Calculated properties

When Cd2SnZnO4 [Pm, no. 6] (+2.4% biaxial strain in the (001) plane) is calculated with MACE-MPA-0+D3(BJ) (machine-learned potential), the strain energy Es is 5.899 meV/atom and the average in-plane stress (tensile positive) is 2.569 GPa.
We ran PBE on Tl2In2IClBr2 [P4mm, no. 99] (-2.4% uniaxial strain along [110]) and found that its strain energy Es is 1.431 meV/atom and its uniaxial stress (+ tensile, − compressive) is -0.540 GPa.
We ran PET-MAD-S 1.6 (machine-learned potential) on In3GaTe4 [I422] (+1.5% biaxial strain in the (001) plane) and found that its strain energy Es is 1.763 meV/atom and its average in-plane stress (tensile positive) is 0.580 GPa.
We ran PET-MAD-S 1.6 (machine-learned potential) on HfNbO4 [P-4m2, no. 115] (-2% biaxial strain in the (001) plane) and found that its strain energy Es is 16.09 meV/atom and its average in-plane stress (tensile positive) is -12.29 GPa.
When RuCo6Ni [Pm, no. 6] (-2.25% uniaxial strain along [001]) is calculated with MACE-MPA-0 (machine-learned potential), the strain energy Es is 6.397 meV/atom and the uniaxial stress (+ tensile, − compressive) is -8.097 GPa.
When Pb5SSe2Te2 [R3m, no. 160] (-1.2% biaxial strain in the (0001) plane) is calculated with PBEsol, the strain energy Es is 1.964 meV/atom and the average in-plane stress (tensile positive) is -0.871 GPa.
We ran PBEsol on beta-quartz silica (-0.8% biaxial strain in the (0001) plane) and found that its strain energy Es is 0.888 meV/atom and its average in-plane stress (tensile positive) is -1.120 GPa.
We ran PBE on CdHgZnS3 [P3m1] (+1% biaxial strain in the (0001) plane) and found that its strain energy Es is 1.251 meV/atom and its average in-plane stress (tensile positive) is 0.956 GPa.